Relaxed structures from a DFT study of W(NtBu)2(NMe2)2 adsorbed on bare rutile SnO2(110)

They can include metastable forms and reference structures, such as a clean host or a free molecule. Learned potentials proposed many of the starting structures, and made any amorphous part.

A slab (C12H30N4O128Sn64W), relaxed in r2SCAN+rVV10 with the first 96 atoms held:
239
Lattice="14.4465 0 0 -6.2327 11.8843 0 0 0 37" pbc="T T F"
O 7.221 0 5
O 10.054 1.485 5
O 12.886 2.971 5
O 1.272 4.456 5
O 4.105 5.942 5
O 6.937 7.428 5
O 9.77 8.913 5
O -1.844 10.399 5
Sn 8.637 0.743 6.164
Sn 11.47 2.228 6.164
Sn -0.144 3.714 6.164
Sn 2.689 5.199 6.164
Sn 5.521 6.685 6.164
Sn 8.354 8.17 6.164
Sn -3.26 9.656 6.164
Sn -0.428 11.141 6.164
O 12.449 0.361 6.285
O 4.825 1.125 6.286
O 0.835 1.846 6.285
O 7.658 2.61 6.286
O 3.668 3.332 6.285
O 10.491 4.096 6.286
O 6.5 4.817 6.285
O -1.123 5.581 6.286
O 9.333 6.303 6.285
O 1.709 7.067 6.286
O -2.281 7.788 6.285
O 4.542 8.552 6.286
O 0.552 9.274 6.285
O 7.374 10.038 6.286
O 3.384 10.759 6.285
O -4.24 11.523 6.286
Sn 14.444 0 6.57
Sn 2.83 1.486 6.57
Sn 5.663 2.971 6.57
Sn 8.495 4.457 6.57
Sn 11.328 5.942 6.57
Sn -0.286 7.428 6.57
Sn 2.546 8.913 6.57
Sn 5.379 10.399 6.57
O 7.221 0 7.616
O 10.054 1.485 7.616
O 12.886 2.971 7.616
O 1.272 4.456 7.616
O 4.105 5.942 7.616
O 6.938 7.427 7.616
O 9.77 8.913 7.616
O -1.844 10.398 7.616
O 14.444 0.001 8.556
O 2.83 1.486 8.556
O 5.663 2.971 8.556
O 8.495 4.457 8.556
O 11.328 5.943 8.556
O -0.286 7.428 8.556
O 2.546 8.914 8.556
O 5.379 10.399 8.556
Sn 7.221 0 9.634
Sn 10.053 1.486 9.634
Sn 12.886 2.971 9.634
Sn 1.272 4.457 9.634
Sn 4.105 5.942 9.634
Sn 6.937 7.428 9.634
Sn 9.77 8.914 9.634
Sn -1.844 10.399 9.634
O 5.194 0.421 9.744
O 12.08 1.065 9.745
O 8.027 1.907 9.744
O 0.466 2.55 9.745
O 10.859 3.393 9.744
O 3.299 4.036 9.745
O -0.755 4.878 9.744
O 6.131 5.521 9.745
O 2.078 6.364 9.744
O 8.964 7.007 9.745
O 4.91 7.849 9.744
O -2.65 8.492 9.745
O 7.743 9.335 9.744
O 0.182 9.978 9.745
O -3.871 10.82 9.744
O 3.015 11.463 9.745
Sn 1.414 0.743 9.898
Sn 4.247 2.229 9.898
Sn 7.079 3.714 9.898
Sn 9.912 5.2 9.898
Sn -1.702 6.685 9.898
Sn 1.13 8.171 9.898
Sn 3.963 9.656 9.898
Sn 6.795 11.142 9.898
O 14.444 0 11.166
O 2.83 1.486 11.166
O 5.663 2.971 11.166
O 8.495 4.457 11.166
O 11.328 5.942 11.166
O -0.286 7.428 11.166
O 2.546 8.913 11.166
O 5.379 10.399 11.166
O 7.213 0.025 11.723
O 10.061 1.494 11.724
O -1.525 2.977 11.745
O 6.914 7.403 11.724
O 9.765 8.919 11.716
O -1.858 10.425 11.723
O 1.308 4.439 11.786
O 4.087 5.897 11.777
Sn 8.653 0.745 12.984
Sn 11.485 2.237 12.984
Sn 5.493 6.669 13.029
Sn 8.342 8.163 12.959
Sn -3.267 9.651 12.981
Sn -0.424 11.143 12.98
Sn -0.118 3.728 13.06
O 10.536 4.041 13.147
Sn 2.679 5.197 13.125
O -2.316 7.851 13.15
O 0.517 9.341 13.145
O 7.396 9.972 13.133
O 12.406 0.418 13.152
O 4.852 1.077 13.232
Sn 2.814 1.477 13.211
O 0.803 1.891 13.203
O 7.699 2.555 13.154
Sn 5.688 2.98 13.199
Sn 8.517 4.459 13.242
O 6.483 4.873 13.189
O -1.086 5.527 13.176
O 9.306 6.364 13.163
O 1.734 7.01 13.184
Sn -0.287 7.431 13.241
O 4.565 8.488 13.166
Sn 2.544 8.913 13.238
Sn 5.374 10.391 13.249
O 3.354 10.822 13.152
O -4.219 11.463 13.178
Sn 8.189 11.873 13.217
O 3.654 3.367 13.287
Sn -3.111 5.944 13.25
O 7.227 0.015 14.326
O 10.046 1.517 14.349
O 6.942 7.447 14.312
O 9.754 8.92 14.326
O -1.852 10.408 14.323
O 12.884 2.964 14.362
O 1.279 4.426 14.494
O 4.11 5.93 14.457
O 8.133 11.827 15.247
O 2.77 1.428 15.297
O 5.788 2.975 15.272
O 8.576 4.412 15.284
O -3.116 5.941 15.287
O -0.31 7.463 15.264
O 2.532 8.944 15.262
O 5.372 10.402 15.285
Sn 10.043 1.529 16.337
Sn 12.888 2.962 16.34
Sn 6.946 7.444 16.281
Sn 9.757 8.903 16.308
Sn -1.842 10.373 16.296
Sn 1.025 11.856 16.302
Sn 4.307 2.203 16.365
O 6.16 5.556 16.445
Sn 4.13 5.979 16.507
O 5.24 0.399 16.551
Sn 1.286 0.657 16.575
O 12.045 1.123 16.646
O 0.447 2.542 16.645
Sn 1.271 4.442 16.575
O 2.111 6.3 16.634
O 8.927 7.053 16.616
O 4.982 7.834 16.608
O -2.705 8.55 16.619
O 7.77 9.284 16.642
O 0.139 10.056 16.64
O -3.85 10.779 16.634
O 3.009 11.557 16.602
O 7.994 1.863 16.736
O 10.897 3.351 16.689
Sn 7.147 3.769 16.66
O 3.293 3.992 16.718
O -0.736 4.805 16.654
Sn -1.708 6.69 16.7
Sn 1.128 8.176 16.667
Sn 3.954 9.67 16.701
Sn 9.936 5.217 16.756
Sn 6.736 11.12 16.759
O 2.991 1.351 17.809
O 8.463 4.487 17.938
O -3.104 5.968 17.928
O -0.302 7.48 17.859
O 2.5 8.981 17.861
O 5.339 10.386 17.941
O 8.209 11.87 17.907
O 5.307 3.117 17.968
N 4.358 5.765 18.749
H -1.004 4.121 18.871
H 6.453 5.264 18.902
H 6.068 7.006 18.911
H 5.37 1.059 18.977
W 3.708 3.782 19.112
N 1.872 4.131 19.078
H 2.509 6.758 19.076
N 3.322 1.52 19.194
C 5.736 6.008 19.229
H -1.938 11.529 19.246
H -0.289 2.534 19.271
H 0.254 6.276 19.299
H 3.934 7.762 19.32
C 4.502 0.685 19.508
C 3.52 6.763 19.46
C -0.49 3.542 19.639
H 1.283 1.526 19.691
H -4.192 11.811 19.676
C 2.18 0.976 19.946
C 0.78 4.29 20.091
C 0.419 5.77 20.25
H 5.723 6.022 20.321
H -1.178 3.465 20.483
H 3.505 6.522 20.527
H 4.668 0.762 20.58
N 4.207 3.756 20.774
H -0.515 5.833 20.814
H 1.189 6.301 20.809
H 2.403 1.067 21.007
H 6.827 4.153 21.22
H 6.471 2.428 21.289
H 1.342 2.728 21.535
C 1.173 3.799 21.486
C 6.355 3.375 21.819
H 2.067 4.315 21.829
C 4.871 3.682 22.056
H 0.359 4.041 22.172
H 5.19 5.83 22.266
H 4.346 1.595 22.421
H 6.878 3.304 22.774
C 4.714 5.012 22.804
C 4.239 2.567 22.902
H 3.662 5.26 22.951
H 3.181 2.758 23.079
H 5.188 4.929 23.784
H 4.749 2.518 23.864

The free adsorbate (C12H30N4W), relaxed in r2SCAN+rVV10:
47
C12H30N4W
W 0.265 -0.002 -0.72
C 2.369 -1.029 2.454
C 1.841 0.339 2.004
C 2.982 1.364 2.002
C 0.727 0.804 2.946
N 1.337 0.219 0.666
H 3.159 -1.369 1.783
H 1.563 -1.765 2.437
H 2.772 -0.972 3.467
H 2.614 2.337 1.672
H 3.405 1.472 3.003
H 3.774 1.046 1.322
H -0.089 0.08 2.947
H 0.333 1.766 2.615
H 1.102 0.911 3.967
C -2.965 1.013 1.103
C -2.715 -0.275 0.311
C -2.676 -1.477 1.261
C -3.826 -0.471 -0.728
N -1.459 -0.173 -0.377
H -2.176 1.159 1.841
H -2.97 1.873 0.431
H -3.927 0.967 1.62
H -2.478 -2.393 0.702
H -1.881 -1.347 1.997
H -3.627 -1.587 1.787
H -3.853 0.375 -1.416
H -4.8 -0.554 -0.24
H -3.649 -1.379 -1.306
C -0.53 2.043 -2.794
N 0.483 1.581 -1.864
C 1.659 2.429 -1.883
H -0.156 2.024 -3.827
H -1.417 1.416 -2.738
H -0.821 3.079 -2.569
H 2.39 2.086 -1.154
H 1.391 3.469 -1.646
H 2.13 2.43 -2.875
C 2.186 -2.152 -1.618
N 0.824 -1.655 -1.623
C -0.061 -2.525 -2.374
H 2.828 -1.506 -1.022
H 2.593 -2.2 -2.637
H 2.229 -3.167 -1.198
H -1.084 -2.157 -2.333
H -0.04 -3.545 -1.967
H 0.244 -2.586 -3.428
